Computed values

A neutral F interstitial defect in cubic perovskite SrSiO3 (40-atom supercell, referenced to the pure elements) was studied in r²SCAN, where its formation enthalpy equals 3.41 eV. A neutral Se-on-Te antisite (site 4 of 6) in a sheet of Bi5SbSe3Te6 (30-atom supercell, referenced to the pure elements) was studied in PBEsol, where its formation enthalpy equals -0.18 eV. A neutral Cl interstitial in Na2H4AlO4Cl (space group P4/nmm) (48-atom cell, from the pure elements) was studied in LDA (remark: doubtful: it includes the strain energy of another functional's geometry), where its formation enthalpy equals 1.44 eV. The neutral Mg self-interstitial in TiMg7H16 (space group Fm-3m, cubic) (24-atom supercell, referenced to the pure elements) was studied in mBEEF, where its formation enthalpy equals 3.45 eV. A neutral Te vacancy in TeO3 (space group P6322) (48-atom cell, O-rich) was studied in LDA (remark: doubtful: it includes the strain energy of another functional's geometry), where its formation enthalpy equals 8.83 eV. A neutral missing N atom (site 2 of 2) in Al4N2PAs (space group P3m1, trigonal) (32-atom supercell, referenced to the pure elements) was studied in PET-MAD-S 1.6 (machine-learned potential), where its formation enthalpy equals 4.15 eV. A neutral missing La atom in Sn4IrNi3La2 (space group P-4m2, tetragonal) (30-atom supercell, referenced to the pure elements) was studied in HSE06 (remark: doubtful: it includes the strain energy of another functional's geometry), where its formation enthalpy equals 4.56 eV. Within BLYP, a neutral Na-on-Ba antisite in HgBaNaSb (space group F-43m, cubic) (32-atom supercell, referenced to the pure elements) is found to have a formation enthalpy of 1.66 eV. A neutral H interstitial defect in AlAu6La2 (space group P-3m1, trigonal) (27-atom supercell, referenced to the pure elements) was studied in SevenNet-0 (machine-learned potential), where its formation enthalpy equals 1.14 eV. Within PBEsol, a neutral missing Al atom (next to 6 Al and 6 Cu) in Al2Cu2Ni (space group R3m, rhombohedral) (35-atom supercell, referenced to the pure elements) is found to have a formation enthalpy of 0.81 eV. Within LDA, a neutral Hg-on-Zn antisite (site 2 of 2) in Zn4Hg3S7 (space group I-4m2, tetragonal) (28-atom supercell, referenced to the pure elements) (remark: doubtful: it includes the strain energy of another functional's geometry) is found to have a formation enthalpy of 0.88 eV. The neutral Mg self-interstitial in Al3ZnMg3Ge2 (space group P31m, trigonal) (27-atom supercell, referenced to the pure elements) was studied in PET-OMat-S (machine-learned potential), where its formation enthalpy equals 2.41 eV.